First-principles data

We ran r²SCAN+rVV10 with HSE06 band edges on K on In's site in zinc-blende InP (space group F-43m) (in the growth that favours it most, with chemical potentials relative to the elements of -0.86 eV for K and -0.34 eV for In) (remark: not checked against measurements) and found that its formation energy with Fermi level at valence band top (charge -2) is 5.19 eV.